First-principles data

surface step cyclo[CCH2CH2CHCHCHCH2CH]* → cyclo[CCH2CHCHCHCHCH2CH]* + H* on the Al-terminated θ-CuAl2(001) surface by r2SCAN+rVV10//rev-vdW-DF2 (remark: the same calculation in rev-vdW-DF2 missed its lab check) => activation barrier relative to the adsorbed reactant 1.34 eV
BPSG (Si28B6P4O75 model, Si:B:P = 14:3:2), reaction Si-O + H2O → Si-OH + H-O of one molecule with one Si-O bond, at one 1.61 Å bond picked as typical, with the attacked Si bonded to 4 O, and the leaving O to 2 Si at an angle of 144° to the bond by r2SCAN+rVV10 (remark: not checked against measurements; the glass is a bond-switching model; other bonds change too) => insertion energy of the intact molecule from the gas phase to a site beside the bond in the empty glass -0.82 eV
gas-phase electron-impact dissociative ionization e + CH2FCHF2 → CHF2⁺ + CH2F + 2e, parent molecule: 1,1,2-trifluoroethane by PBE0-D3(BJ)//ωB97X-D3(BJ) => reaction threshold energy from thermochemistry at 0 K 12.60 eV
gaseous W(OMe)2, name: dimethoxotungsten by ωB97M-V//ωB97X-D3(BJ) (remark: not checked against measurements; a ground state's spin is unsure; the ion is at best metastable) => adiabatic EA -0.01 eV
conversion of singlet octahedral [In(OH)2(H2O)4]⁺ to singlet trigonal bipyramidal [In(OH)2(H2O)3]⁺ in aqueous solution, balanced by liquid water by PBE0-D3(BJ)/SMD//B3LYP-D4 with no outer waters (remark: not checked against measurements) => ΔG°(25 °C) 8.1 kJ/mol
indium gallium zinc oxide (InGaZnO4) (P2/m, no. 10), Au_Ga center, with its cations ordered, in its lowest form at each charge by DFT-HSE06 (remark: the supercell may bias an open shell's anisotropy; not checked against measurements) => (+1/0) charge transition level above the VBM at -1.5% hydrostatic volume change 0.692 eV, (+1/0) charge transition level above the VBM at +1.5% hydrostatic volume change 0.727 eV, ε(+1/0) − E_VBM at -2% biaxial (001) strain 0.898 eV, ε(+1/0) − E_VBM at +2% biaxial (001) strain 0.548 eV, thermodynamic transition level ε(+1/0) relative to the valence band maximum, uniaxial stress along [100] giving -1% strain 0.735 eV, thermodynamic transition level ε(+1/0) relative to the valence band maximum, uniaxial stress along [100] giving +1% strain 0.687 eV
reaction RuCp(CO)2* → RuCp(CO)* + CO* on Ru(10-11) by harmonic transition-state theory on RPBE//rev-vdW-DF2 => log10(kf/s⁻¹) at 200 °C 12.3, log10(kf/s⁻¹) at 300 °C 12.5, log10(kf/s⁻¹) at 400 °C 12.7, log10(k_rev/s⁻¹) at 300 °C, per site at unit coverages 6.6
Al-terminated θ-CuAl2(100) under a thin melt-quenched SiO2 layer, layer of 39 atoms per nm², mean of 2 samples, cut with its top layer 1.09 Å above the next (Al) layer, 115 Å² surface cell by LAK + Boltzmann transport (remark: the same calculation in r2SCAN missed its lab check on pure metals; a learned potential made the layer; the bare face reconstructs in this cell) => drift-momentum loss fraction 1 − p on electron scattering (specular = 0) 0.811, current-direction-averaged slope of film resistivity versus inverse thickness per surface, thick-film limit 12.06 μΩ cm nm, (ρ_film − ρ0)·t/2 for a thick film with two identical surfaces, j ∥ [001] 10.61 μΩ cm nm, (ρ_film − ρ0)·t/2 for a thick film with two identical surfaces, j ∥ [010] 13.52 μΩ cm nm
titanium monocarbide (TiC) (Fm-3m, no. 225), manganese diffusion via vacancies, on C's site, paired with a vacancy of C by PBEsol on r2SCAN geometries (remark: the same calculation in r2SCAN missed its lab check; a lower path may be missing) => extrinsic diffusion activation energy (fixed vacancy concentration) 1.22 eV
amorphous indium gallium oxide with an atomic In:Ga ratio of 1:2, Ga atom (bonded to 5 O; to 6 O without the defect; 2.42 Å from the defect) at an O vacancy holding one H (charge +1; as H on metal; the missing O was bonded to 1 In and 3 Ga; nearest metals Ga at 2.1 Å, Ga at 2.1 Å, In at 2.2 Å, Ga at 2.4 Å and Ga at 3.2 Å) by DFT-r2SCAN (remark: not checked against measurements; a learned potential made the glass; without the cell's charged background, about 0.2 eV higher per unit of positive charge; with the core hole its sign may differ) => Ga 1s binding energy shift in the initial-state approximation, relative to the Ga mean in the pristine film 0.34 eV, initial-state Ga 1s core-level binding energy shift relative to the same atom in the defect-free structure 0.28 eV
antipolar orthorhombic ZrO2 (Pbca) with 12.5% of the cations replaced by Nb and 6.25% of the anions by N, stress-free, one quasi-random Zr28Nb4O60N4 cell by DFT-PBEsol (remark: not checked against measurements) => min(apc, bpc, cpc) 5.000 angstrom, intermediate pseudo-cubic cell parameter 5.062 angstrom, longest pseudocubic axis 5.232 angstrom
the gas-phase dissociative ionization e⁻ + SnMe2(OMe)2 → SnMe2(OMe)⁺ + OCH3 + 2 e⁻ by B2GP-PLYP-D3(BJ)//ωB97X-D3(BJ) (remark: not checked against measurements) => reaction threshold energy from thermochemistry at 0 K 9.95 eV
the gas-phase dissociative ionization e⁻ + TaO2I → TaOI + O⁺ + 2 e⁻ by ωB97M-V//ωB97X-D3(BJ) (remark: not checked against measurements; a ground state's spin is unsure) => reaction threshold energy from thermochemistry at 0 K 20.73 eV
amorphous In-Zn oxide (In:Zn = 5:1), O atom (bonded to 3 In and 1 Zn; 3.11 Å from the defect) at an O vacancy (charge +2; the missing O was bonded to 1 In and 2 Zn; nearest metals In at 2.4 Å, Zn at 2.4 Å, Zn at 2.7 Å, In at 3.6 Å and In at 3.7 Å) by HSE06 on r2SCAN geometries (remark: such values missed their lab check; a learned potential made the glass) => ¹⁷O quadrupolar coupling constant C_Q -2.06 MHz
CCHCH(C)O/Ir(111) adsorption system by rev-vdW-DF2 => d(C_ads–Ir_surf), shortest 1.98 angstrom, d(O_ads–Ir_surf), shortest 2.06 angstrom, largest C-C bond length inside the adsorbate 1.56 angstrom, length of the longest C-H bond within the adsorbed species 1.11 angstrom, C–O bond length in the adsorbate 1.41 angstrom
a-InGaZnO (In:Ga:Zn = 1:1:2), O atom (bonded to 3 Zn at 1.83 to 1.92 Å), defect-free, quenched sample 1 by LAK on r2SCAN geometries (remark: such values missed their lab check; a learned potential made the glass) => ¹⁷O quadrupolar coupling constant C_Q 4.17 MHz
AlPtLu (Pnma, no. 62), r2SCAN structure, axes b < a < c by LAK + Boltzmann transport with a constant relaxation time (remark: the same calculation in r2SCAN missed its lab check on Hall coefficients for a constant mean free path; the mean Hall coefficient's sign depends on the scattering that is assumed) => 295 K ordinary Hall coeff. (low field, B along a, − for electrons, + for holes) 3.97 ×10⁻¹⁰ m³/C, normal Hall coefficient at 295 K (low field along b, negative for n-type conduction) 3.14 ×10⁻¹⁰ m³/C, RH (ordinary, B → 0, B ∥ c, T = 295 K, negative if electron-like) 3.41 ×10⁻¹⁰ m³/C, low-field ordinary Hall constant at 295 K, averaged over field directions (positive if hole-like) 3.51 ×10⁻¹⁰ m³/C
amorphous In-Ga-Zn oxide (In:Ga:Zn = 4:2:3), Zn atom (bonded to 4 O; to 5 O without the defect; 2.27 Å from the defect) at an O vacancy (charge 0; the missing O was bonded to 3 In and 1 Zn; nearest metals In at 1.9 Å, In at 2.2 Å, Zn at 2.3 Å, In at 2.3 Å and Zn at 3.2 Å) by HSE06 on r2SCAN geometries (remark: such values missed their lab check; a learned potential made the glass; it may ionize in a larger cell) => ⁶⁷Zn quadrupolar coupling constant C_Q -25.6 MHz
diffusion of the Si self-interstitial along the (011) twin boundary in MnP-type NiSi by DFT-r2SCAN (remark: not checked against measurements; the defect's lowest form includes an antisite, and might come apart) => defect segregation energy with respect to bulk NiSi (negative = bound) -0.52 eV
neutral Co atom interacting with a neutral Hf atom in vacuum, lowest electronic state found, head-on collision, by centre-of-mass energy by scalar-relativistic r2SCAN (remark: not checked against measurements) => r_min at 300 eV 0.837 angstrom, r_min at 1000 eV 0.636 angstrom, r_min at 3000 eV 0.4626 angstrom
NH2 on hydroxylated monoclinic HfO2(001) with 7.6 bridging OH per nm², coverage 0.95 per nm², intact by r2SCAN+rVV10 => length of the shortest adsorbate-to-surface N-Hf bond 2.30 angstrom, largest change in d(N–H) from the free to the adsorbed molecule -0.008 angstrom
t-phase HfO2 (space group P42/nmc) with 12.5 cation% Ce, clamped to the polar phase's (001) plane at +2% biaxial strain, in its own lowest orientation, one quasi-random Hf28Ce4O64 cell by r2SCAN+rVV10 (remark: the tetragonal cell is distorted, and is tetragonal only on average) => mass density ρ 9.643 g/cc, effective infrared-active mode frequency 322 1/cm
clean Ge(001) 2×1, reaction Sb (second layer) + Ge (top layer) → Sb (top layer) + Ge (second layer) (direct exchange between the top two layers; the two bonded atoms swap places directly, with no adatom or vacancy to help), 2.56 nm² cell by transition-state theory on rev-vdW-DF2//r2SCAN+rVV10 (remark: not checked against measurements; a bare dimer is flat rather than buckled in some state; the reference surface relaxed to a lower form) => log10 k (k in s⁻¹) at 300 °C 6.0, log10 k (k in s⁻¹) at 400 °C 7.1, log10 k (k in s⁻¹) at 500 °C 7.9
the gas-phase dissociative electron attachment e⁻ + W(CO)(N2) → W(N2)⁻ + CO by r2SCAN-D4//ωB97X-D3(BJ) (remark: not checked against measurements; a ground state's spin is unsure) => reaction threshold energy from thermochemistry at 0 K 0.80 eV
gaseous CH3C(O)NCH2, 10 Pa in 100 Pa of N2 by unimolecular rate theory on ωB97M-V//PBE0-D3(BJ) (remark: this method missed its lab check on main-group rates; faster routes may be missing) => log10 of the upper-bound overall first-order rate of one-step unimolecular decomposition in s⁻¹ at 100 °C -22.7, log10 of the upper-bound overall first-order rate of one-step unimolecular decomposition in s⁻¹ at 200 °C -13.9, log10 of the upper-bound overall first-order rate of one-step unimolecular decomposition in s⁻¹ at 300 °C -8.3, log10 of the upper-bound overall first-order rate of one-step unimolecular decomposition in s⁻¹ at 400 °C -4.5, temperature at which the maximum estimate of the total one-step unimolecular dissociation rate reaches 0.01 s⁻¹ 495 °C
Pca21-phase ZrO2 doped with 6.25% Al and 6.25% Y (cation-site basis) and containing 3.12% compensating O vacancies (O-site basis), stress-free, one quasi-random Zr28Al2Y2O62 cell by r2SCAN+rVV10 (remark: a more distorted form of the stress-free polar phase is lower) => one third of the trace of the static dielectric tensor at fixed strain 25.1, static k value along the long a-axis at fixed strain 19.9, ε22^S (static) 26.9, polar-axis (c) static dielectric constant, strain-clamped 28.6
Ce-doped wurtzite Zn0.67Mg0.33O with Ce on 4.17% of cation sites and charge-compensating vacancies on 4.17% of cation sites, stress-free, one quasi-random Zn28Mg16Ce2O48 cell by DFT-HSE06 (remark: not checked against measurements) => longitudinal bulk acoustic wave velocity along the c axis, open circuit 6.04 km/s
SiH3CH3* dissociation into CH3* and SiH3* on Mo(110) by RPBE//rev-vdW-DF2 (remark: it probably has a faster way to split) => activation barrier relative to the adsorbed reactant 0.53 eV, saddle-point energy with respect to the gaseous reactant -0.66 eV
SiBr2 adsorbed on Si-terminated hexagonal MoSi2(10-11) by r2SCAN+rVV10//rev-vdW-DF2 (remark: the same calculation in rev-vdW-DF2 missed its lab check; some starts fell apart, so it may be short-lived) => binding energy to the surface (negative if bound) -2.78 eV, E_f [HBr(g)/SiH4(g)/H2(g) reference] -2.73 eV
amorphous In-Ga-Zn oxide (In:Ga:Zn = 1:3:2), O atom (bonded to 1 Ga and 2 Zn; 3.02 Å from the defect) at interstitial H (charge +1; as a hydroxyl; nearest metals Ga at 2.3 Å, Zn at 2.7 Å, In at 2.7 Å, Ga at 2.9 Å and In at 2.9 Å) by LAK on r2SCAN geometries (remark: such values missed their lab check; a learned potential made the glass; the sign means little, as η is near 1) => ¹⁷O quadrupolar coupling constant C_Q -4.15 MHz
the gas-phase reaction Sr(acac)2 + H2O → Sr(OH)(acac) + Hacac, acac: acetylacetonato by ωB97M(2)//PBE0-D3(BJ) (remark: not checked against measurements) => reaction enthalpy ΔHr at T = 298 K 125.0 kJ/mol
O vacancy near the (11-20)-oriented 4H-SiC/SiO2 interface, 0.0 Å into the amorphous SiO2 from interface 1, total charge 0, reaction: Si-Si + H2O → Si-OH + H-Si by DFT-HSE06 (remark: one path at one site in one model; an end point may not be fully relaxed; may include a change elsewhere in the stack; the path dips below its start; not checked against measurements) => activation barrier in the forward direction 1.21 eV, reaction energy -0.34 eV